Calculated properties

1. amorphous Si49Al24La22Sr5 oxide: r²SCAN (remark: a learned potential made the glass) calculated E_g including tail states 4.46 eV
2. amorphous B32Cu31Zr19Ir18: r²SCAN (remark: a learned potential made the glass) mass density ρ_m 9.827 g cm⁻³, CN_avg 10.9, average bond length 2.564 Å, formation energy per atom -0.274 eV atom⁻¹
3. amorphous Se50Sb27Te23: r2SCAN+rVV10 (remark: a learned potential made the glass) mass density ρ_m 5.324 g cm⁻³, Young's modulus of elasticity 19.6 GPa, average bond length 2.681 Å, formation energy per atom -0.0860 eV atom⁻¹
4. amorphous Ta2O5-Al2O3-La2O3-SiO2 (molar ratio 39.8:19.5:17.7:23): a learned potential ρ_mass 5.876 g cm⁻³, total atomic number density 70.63 atoms/nm³, average cation coordination number 5.572
5. amorphous B0.56La0.37Si0.07O0.93N0.4: r²SCAN (remark: a learned potential made the glass) static dielectric constant ε_0 13.9
6. amorphous Ta2O5-TiO2-Bi2O3 (molar ratio 35.7:57.1:7.1): r2SCAN with HSE06's shift (remark: a learned potential made the glass) calculated Tauc gap 4.15 eV, refractive index n at λ = 633 nm 2.259
7. amorphous Co77Hf17B6: r²SCAN (remark: a learned potential made the glass) mass density ρ_m 10.36 g cm⁻³, CN_avg 12.2, average bond length 2.579 Å, formation energy per atom -0.0518 eV atom⁻¹
8. amorphous TiO2-Nb2O5-Bi2O3 (molar ratio 70.1:16.9:13): r2SCAN+rVV10 (remark: a learned potential made the glass) mass density ρ_m 5.203 g cm⁻³, Young's modulus of elasticity 88.3 GPa, average cation coordination number 5.72, average bond length 2.032 Å, formation energy per atom -2.85 eV atom⁻¹
9. amorphous ZnO-SiO2-WO3-MgO (molar ratio 50:20:20:10): r2SCAN+rVV10 (remark: a learned potential made the glass) mass density ρ_m 5.145 g cm⁻³, Young's modulus of elasticity 73.3 GPa, average cation coordination number 4.51, average bond length 1.900 Å, formation energy per atom -2.23 eV atom⁻¹
10. amorphous Ge44Sb26S30: r2SCAN with HSE06's shift (remark: a learned potential made the glass; this method failed a lab check: Tauc gap, between like materials) calculated Tauc gap 0.438 eV
11. amorphous La2O3-HfO2-PbO-SiO2 (molar ratio 28.2:32.1:25.6:14.1): r2SCAN with HSE06's shift (remark: a learned potential made the glass) calculated Tauc gap 3.62 eV, refractive index n at λ = 633 nm 2.087
12. amorphous B22C40N25Si13 (3.021 g/cm3): r2SCAN+rVV10 (remark: a learned potential made the glass) Young's modulus of elasticity 391 GPa, CN_avg 3.54, average bond length 1.591 Å, formation energy per atom -0.142 eV atom⁻¹, p 11 GPa